DFT results

| formula | space group | system | functional | remark | result |
|---|---|---|---|---|---|
| wurtzite GaN | P63mc | Al on Ga's site next to interstitial N | HSE | - | binding energy (positive = bound) for p-type limit, EF = Ev 0.18 eV; binding energy (positive = bound) for EF = Ev + Eg/2 0.08 eV; binding energy (positive = bound) for n-type limit, EF = Ec 0.33 eV; binding energy (positive = bound) for neutral pair from neutral constituents 0.15 eV |
| tetragonal GeF4 | I4/mmm, tetragonal | - | r²SCAN+rVV10 | - | minimum germanium–fluorine bond distance d_min 1.70 Å |
| MgHg2Se3 | Imm2 | Se vacancy, site 4d at 0 0.16 0.25 | r²SCAN+rVV10 with HSE06 band edges | further charges may be stable | (2+/0) thermodynamic transition level above the valence band edge 0.72 eV; (2+/0) thermodynamic transition level below the conduction band edge 0.25 eV |
| 2H-MoSeS | P63mc, hexagonal | F at the S position (FS) | r²SCAN+rVV10 with HSE06 band edges | - | ZPL (e⁻ capture at q = +1) 0.71 eV; relaxation energy E_rel (electron capture, initial charge +1) 0.25 eV; average phonon energy for electron capture in charge state +1 21 meV; Huang–Rhys factor S (lower bound, electron capture, q = +1) 11.9; classical electron capture barrier ΔEb (initial charge +1) 0.22 eV; emission peak energy for radiative electron capture in charge state +1 0.46 eV |
| LaGeBO5 stillwellite | P31, trigonal | Be at the B position (BeB) | r²SCAN with HSE06 band edges | - | N_unpaired (q = +1) 0.00; N_unpaired (q = 0) 1; N_unpaired (q = -1) 0.00 |
| TbB6 | Pm-3m | (111) surface, ending in 3 B over Tb | r²SCAN | - | Δz of surface B (positive away from the slab center) -0.12 Å |
| monoclinic Ag3SnP7 | P21/m, monoclinic | neutral Ag vacancy defect (VAg), 2e site (0.07, 0.25, 0.33), under Ag-rich conditions | r²SCAN | - | energy of formation 1.00 eV |
| tetragonal CaFeTi2O6 | P42/nmc, tetragonal | (100) face, terminated by Ca2Fe2O4 over 3 O, from the bulk band edges | r²SCAN+U | - | electron affinity (EA) 2.32 eV |